Task: estimate the HSE06-D3(BJ)//r2SCAN+rVV10 result for the reaction Si-H* + Al(OiPr)3 → Si-Al(OiPr)2* + iPrOH (ligand exchange on a hydrogen-ended surface) on Si(100)-(2×1) with a monolayer of hydrogen (one H on every dimerized Si) (1.18 nm² supercell) (remark: crowded by its periodic images; its k-points omit Γ, so the gap may be too wide).
Answer: computed gap of the thin slab with its surface states (at the transition state) 2.12 eV

Task: estimate the r2SCAN+rVV10//rev-vdW-DF2 result for the reaction CH3NH2* → CH3NH* + H* on Al/Cu-terminated η2-CuAl(001) (axes b < c < a) (remark: the same calculation in rev-vdW-DF2 missed its lab check).
Answer: activation barrier from the adsorbed reactant 1.22 eV and energy of the transition state relative to the gas-phase reactant -0.25 eV

Task: estimate the HSE06 result for a Ta_La center in rhombohedral perovskite lanthanum aluminium oxide (remark: spin-orbit coupling matters here, and is left out; less sure for a partly filled d or f shell; r2SCAN misplaces the host's 4f levels; the host's gap may be too narrow).
Answer: transition level above valence band (+2/+1) 3.52 eV, transition level below conduction band (+2/+1) 1.96 eV, transition level above valence band (+1/0) 4.11 eV, transition level below conduction band (+1/0) 1.37 eV, transition level above valence band (0/-1) 5.22 eV and transition level below conduction band (0/-1) 0.26 eV

Q: What does PBEsol on HSE06 geometries give for a Mg_Si center in zinc-blende carborundum (3C polytype, charge 0, spin 1, about C3v symmetry, nucleus: Mg with 4 C at 2.04 to 2.14 Å, part of the defect, 2.13 Å from the atom with the most spin)?
A: The quadrupole coupling eQVzz/h of ²⁵Mg is -14.0 MHz and the net spin on the atom (in its Voronoi cell) is 0.091 electrons.